Computed values

## BaIn2Se4 (I422)
r²SCAN+rVV10 results
Ba-projected mean phonon frequency: 77 cm^-1
In-projected mean phonon frequency: 126 cm^-1
Se-projected mean phonon frequency: 132 cm^-1

## LaO9Ta3 (P21/m)
DFT-r2SCAN results
formation energy from the elements: -3.31 eV atom⁻¹

## Ca4GeP4 (P42/nmc), at 600 K
DFT-r2SCAN results
cubic anharmonic force as a percentage of the harmonic force at classical thermal displacements: 27
four-phonon percentage of the total scattering rate of heat-carrying phonons: 10
Wigner coherence term as a percentage of total κ_L: 18

## KH4C2PO6 (P21)
DFT-r2SCAN results
elastic stiffness C44: 13.8 GPa
elastic stiffness C55: 17.8 GPa
elastic stiffness C66: 11.8 GPa
elastic stiffness C15: 10.2 GPa
elastic stiffness C25: -3.2 GPa
elastic stiffness C35: 7.6 GPa

## KLaO12P4 (P21)
DFT-r2SCAN results
K-projected mean phonon frequency: 113 cm^-1
La-projected mean phonon frequency: 137 cm^-1
P-projected mean phonon frequency: 640 cm^-1
O-projected mean phonon frequency: 517 cm^-1

## CuGa3As2Te2 (P-4m2), at 300 K
r²SCAN+rVV10 results
phonon frequency at 50% of cumulative κ_lat (grain size 100 nm): 64 cm^-1
phonon frequency at 90% of cumulative κ_lat (grain size 100 nm): 121 cm^-1

## La2ScSe6Y (P21/c), at 600 K
r²SCAN+rVV10 results
phononic part of the thermal conductivity for heat flow along the crystallographic a axis: 0.69 W/m-K
b-axis lattice thermal conductivity: 0.95 W/m-K
κ_L,c: 0.80 W/m-K

## BaIn2S2Se2 (Cccm), conduction electrons
r²SCAN + SOC results
thermoelectric power (TEP) at 900 K with doping of 1e+18 per cubic centimetre: -626 uV/K
thermoelectric power (TEP) at 900 K with doping of 1e+19 per cubic centimetre: -430 uV/K
thermoelectric power (TEP) at 900 K with doping of 1e+20 per cubic centimetre: -246 uV/K
thermoelectric power (TEP) at 900 K with doping of 1e+21 per cubic centimetre: -94 uV/K

## Ba4O10Zr3 (I4/mmm)
DFT-r2SCAN results
root-mean-square displacement of barium along the c axis at 298 K: 0.078 Å
root-mean-square displacement of barium perpendicular to the c axis at 298 K: 0.089 Å
root-mean-square displacement of zirconium along the c axis at 298 K: 0.061 Å
root-mean-square displacement of zirconium perpendicular to the c axis at 298 K: 0.055 Å
root-mean-square displacement of oxygen along the c axis at 298 K: 0.101 Å
root-mean-square displacement of oxygen perpendicular to the c axis at 298 K: 0.107 Å

## ordered Ga1.5Al0.5O3 (R-3), conduction electrons
HSE06 + SOC results
thermoelectric power (TEP) at 600 K with doping of 1e+18 per cubic centimetre: -428 uV/K
thermoelectric power (TEP) at 600 K with doping of 1e+19 per cubic centimetre: -235 uV/K
thermoelectric power (TEP) at 600 K with doping of 1e+20 per cubic centimetre: -82 uV/K

## AgAlO2 (P63/mmc)
DFT-r2SCAN results
pressure dependence ∂ν_i/∂P of the highest-frequency vibration: 4.8 cm-1/GPa
−d ln ω_max/d ln V: 1.03
γ_min for phonon modes with ω ≥ 50 cm-1: -1.2
bulk modulus of elasticity: 172 GPa

## ordered Mg0.5Cd0.5SnAs2 (I-4)
r²SCAN+rVV10 results
remark: without LO-TO splitting
highest optical phonon frequency at Γ: 293 cm^-1